DFT results

1. TiN (Fm-3m), Al_{Ti} center, rich limits set by the pure elements or spontaneous vacancies, ignoring other compounds: r²SCAN (remark: not checked against measurements) dissolution energy of Al from bulk Al (Ti-rich) 0.75 eV, dissolution energy of Al from bulk Al (N-rich) -1.46 eV
2. lanthanum interstitial in amorphous Si2N2O, charge +3, Fermi level at mid-gap, mean over cells' lowest sites: HSE06 on r²SCAN geometries (remark: not checked against measurements; a learned potential made the glass; the guest binds to a flaw of the glass in some cells) solution energy relative to an isolated La atom -4.56 eV
3. a-SiOCN (11 at.% H, Si40O40N18C10H14 supercell), one CH4 molecule, at one cell's lowest site, centred 2.79 Å from the nearest atom of the undisturbed glass, closest contact H to H 2.25 Å: r²SCAN on r²SCAN+rVV10 geometries (remark: not checked against measurements; the glass is a bond-switching model) E(host + dissolved gas) − E(host) − E(free gas) -0.12 eV
4. tin interstitial in amorphous AlN, charge +2, Fermi level at mid-gap, mean over cells' lowest sites: PBEsol on r²SCAN geometries (remark: not checked against measurements; a learned potential made the glass; the glass settled further in some cells) E_sol (ref. bulk Sn) 2.37 eV, solution energy relative to an isolated Sn atom -1.19 eV
5. a-Si3N4, one Ar atom, at one cell's lowest site, centred 2.66 Å from the nearest atom of the undisturbed glass, closest contact Ar to N 2.79 Å: rev-vdW-DF2 on r²SCAN+rVV10 geometries (remark: not checked against measurements; a learned potential made the glass) E(host + dissolved gas) − E(host) − E(free gas) 1.02 eV
6. P-doped silica glass (PSG, atomic P/Si = 1/8, Si32P4O74 supercell), one CO molecule, at one cell's lowest site, centred 2.93 Å from the nearest atom of the undisturbed glass, closest contact C to O 2.82 Å: rev-vdW-DF2 on r²SCAN+rVV10 geometries (remark: not checked against measurements; the glass is a bond-switching model) E(host + dissolved gas) − E(host) − E(free gas) -0.25 eV
7. Mo2C (Pbcn), Ru_{Mo} center, rich limits set by the pure elements or spontaneous vacancies, ignoring other compounds: PBEsol on r²SCAN geometries (remark: not checked against measurements) dissolution energy of Ru from bulk Ru (Mo-rich) 0.89 eV, dissolution energy of Ru from bulk Ru (C-rich) 0.58 eV
8. TiB2 (P6/mmm), W_{i} center: optB86b-vdW on r²SCAN geometries (remark: not checked against measurements; may not be converged with the cell's size; it pushes an atom of Ti off its site) dissolution energy of W, referenced to bulk W 12.66 eV
9. NiAl (Pm-3m), F_{i} center, most stable site, F next to 2 Al and 2 Ni, F taken from HF with release of H2: r²SCAN+rVV10 on rescaled r²SCAN geometries (remark: not checked against measurements) solution energy without ZPE correction 2.89 eV, heat of solution with the ZPE correction calculated in r2SCAN 2.84 eV
10. TiSi2 (Fddd), Ni on Ti's site, rich limits set by the pure elements or spontaneous vacancies, ignoring other compounds: r²SCAN (remark: not checked against measurements) dissolution energy of Ni from bulk Ni (Ti-rich) 2.29 eV, dissolution energy of Ni from bulk Ni (Si-rich) 0.70 eV
11. amorphous HfSiO4, one Ne atom, at one cell's lowest site, centred 2.74 Å from the nearest atom of the undisturbed glass, closest contact Ne to O 2.75 Å: r²SCAN+rVV10 (remark: not checked against measurements; a learned potential made the glass) E(host + dissolved gas) − E(host) − E(free gas) -0.15 eV, vibrational zero-point contribution to the solution energy E_sol 0.02 eV
12. a-Si2N2O, one He atom, at one cell's lowest site, centred 3.08 Å from the nearest atom of the undisturbed glass, closest contact He to O 3.08 Å: rev-vdW-DF2 on r²SCAN+rVV10 geometries (remark: not checked against measurements; a learned potential made the glass) E(host + dissolved gas) − E(host) − E(free gas) -0.07 eV
13. Pd2Si (P-62m), F_{i} center, most stable site, F next to 1 Si, F taken from HF with release of H2: r²SCAN (remark: not checked against measurements) solution energy without ZPE correction 1.51 eV, heat of solution with zero-point correction 1.45 eV
14. porous organosilicate glass (SiCOH) with two methyl groups to three Si (modelled as Si27C18O45H54), one CO2 molecule, at one cell's lowest site, centred 2.83 Å from the nearest atom of the undisturbed glass, closest contact O to H 2.72 Å: rev-vdW-DF2 on r²SCAN+rVV10 geometries (remark: not checked against measurements; the glass is a bond-switching model) E(host + dissolved gas) − E(host) − E(free gas) -0.34 eV
15. an extra Na atom in amorphous La2Si2O7, charge +1, Fermi level at mid-gap, mean over cells' lowest sites: PBEsol on r²SCAN geometries (remark: not checked against measurements; a learned potential made the glass) E_sol (ref. bulk Na) -1.74 eV, solution energy relative to an isolated Na atom -2.89 eV
16. ZrN (Fm-3m), Co_{Zr} center, rich limits set by the pure elements or spontaneous vacancies, ignoring other compounds: optB86b-vdW on r²SCAN geometries (remark: not checked against measurements) dissolution energy of Co from bulk Co (Zr-rich) 3.87 eV, dissolution energy of Co from bulk Co (N-rich) 1.05 eV